r²SCAN+rVV10 predicts that Fr3KCl4 in Cmmm has a per-atom electron population of the occupied K(3p) states of 6.0, a barycentre of the filled part of the K 3p band referenced to the valence band edge E_v of -11.43 eV, a per-atom electron population of the occupied Cl(3p) states of 5.8 and a barycentre of the filled part of the Cl 3p band referenced to the valence band edge E_v of -0.55 eV.

r²SCAN+rVV10 predicts that orthorhombic AlOF in Pmmn has a per-atom electron population of the occupied Al(3p) states of 0.6, a barycentre of the filled part of the Al 3p band referenced to the valence band edge E_v of -4.45 eV, a per-atom electron population of the occupied O(2p) states of 5.2, a barycentre of the filled part of the O 2p band referenced to the valence band edge E_v of -2.62 eV, a per-atom electron population of the occupied F(2p) states of 5.6 and a barycentre of the filled part of the F 2p band referenced to the valence band edge E_v of -4.30 eV.

r2SCAN gives orthorhombic Bi2CrO6 in Aea2 a per-atom electron population of the occupied Bi(6s) states of 1.8, a barycentre of the filled part of the Bi 6s band referenced to the valence band edge E_v of -8.13 eV, a per-atom electron population of the occupied Bi(6p) states of 1.2, a barycentre of the filled part of the Bi 6p band referenced to the valence band edge E_v of -3.67 eV, a per-atom electron population of the occupied Cr(3d) states of 3.9 and a barycentre of the filled part of the Cr 3d band referenced to the valence band edge E_v of -4.32 eV.

r2SCAN gives wurtzite MgS in P63mc a per-atom electron population of the occupied S(3p) states of 5.5 and a barycentre of the filled part of the S 3p band referenced to the valence band edge E_v of -1.34 eV.

r2SCAN gives rhombohedral W3Mn20C6 in R-3m a per-atom electron population of the occupied W(5d) states of 5.0, an occupied W 5d band center relative to the Fermi level of -2.97 eV, a per-atom electron population of the occupied Mn(3d) states of 5.7, an occupied Mn 3d band center relative to the Fermi level of -2.58 eV, a per-atom electron population of the occupied C(2p) states of 3.5 and an occupied C 2p band center relative to the Fermi level of -5.20 eV.

r²SCAN+rVV10 gives triclinic C11H15Cl2NO6 in P-1 a per-atom electron population of the occupied C(2p) states of 2.5, a barycentre of the filled part of the C 2p band referenced to the valence band edge E_v of -5.94 eV, a per-atom electron population of the occupied H(1s) states of 0.6, a barycentre of the filled part of the H 1s band referenced to the valence band edge E_v of -5.90 eV, a per-atom electron population of the occupied O(2p) states of 4.5 and a barycentre of the filled part of the O 2p band referenced to the valence band edge E_v of -4.23 eV.

r2SCAN gives Y3ScAl4 in P4/mmm a per-atom electron population of the occupied Y(4d) states of 2.3, an occupied Y 4d band center relative to the Fermi level of -2.14 eV, a per-atom electron population of the occupied Sc(3d) states of 1.9, an occupied Sc 3d band center relative to the Fermi level of -1.91 eV, a per-atom electron population of the occupied Al(3p) states of 2.2 and an occupied Al 3p band center relative to the Fermi level of -2.41 eV.

r²SCAN+rVV10 gives monoclinic Rb2PbZrSe4 in P2/m a per-atom electron population of the occupied Rb(4p) states of 6.0, a barycentre of the filled part of the Rb 4p band referenced to the valence band edge E_v of -11.53 eV, a per-atom electron population of the occupied Pb(6s) states of 1.9, a barycentre of the filled part of the Pb 6s band referenced to the valence band edge E_v of -7.14 eV, a per-atom electron population of the occupied Pb(6p) states of 1.6 and a per-atom electron population of the occupied Zr(4d) states of 2.6.

r2SCAN gives orthorhombic La2Ru3Ga9 in Cmcm a per-atom electron population of the occupied La(5d) states of 2.3, an occupied La 5d band center relative to the Fermi level of -2.66 eV, a per-atom electron population of the occupied La(4f) states of 0.2, an occupied La 4f band center relative to the Fermi level of -1.63 eV, a per-atom electron population of the occupied Ru(4d) states of 7.5 and an occupied Ru 4d band center relative to the Fermi level of -1.99 eV.

r2SCAN predicts that Sc5Mg2NiPd2 in P4/mbm has a per-atom electron population of the occupied Sc(3d) states of 1.9, an occupied Sc 3d band center relative to the Fermi level of -1.63 eV, a per-atom electron population of the occupied Ni(3d) states of 8.9, an occupied Ni 3d band center relative to the Fermi level of -2.08 eV, a per-atom electron population of the occupied Pd(4d) states of 9.3 and an occupied Pd 4d band center relative to the Fermi level of -3.84 eV.

r2SCAN predicts that tetragonal MnCoGa2 in P4/mmm has a per-atom electron population of the occupied Mn(3d) states of 5.7, an occupied Mn 3d band center relative to the Fermi level of -2.87 eV, a per-atom electron population of the occupied Co(3d) states of 7.9, an occupied Co 3d band center relative to the Fermi level of -2.13 eV, a per-atom electron population of the occupied Ga(4s) states of 1.1 and an occupied Ga 4s band center relative to the Fermi level of -7.56 eV.

r2SCAN gives orthorhombic Nb2VRu5 in Pbam a per-atom electron population of the occupied Nb(4d) states of 4.0, an occupied Nb 4d band center relative to the Fermi level of -3.29 eV, a per-atom electron population of the occupied V(3d) states of 3.7, an occupied V 3d band center relative to the Fermi level of -2.64 eV, a per-atom electron population of the occupied Ru(4d) states of 7.3 and an occupied Ru 4d band center relative to the Fermi level of -2.92 eV.